Calculated properties

## phenol adsorbed on bare TiN(100), coverage 0.86 per nm², intact
r²SCAN+rVV10 results
shortest O(adsorbate)-Ti(surface) bond length: 2.42 Å
smallest H-acceptor separation among adsorbate-donated O-H···N hydrogen bonds: 2.07 Å
largest adsorption-induced change in O-H bond length: 0.021 Å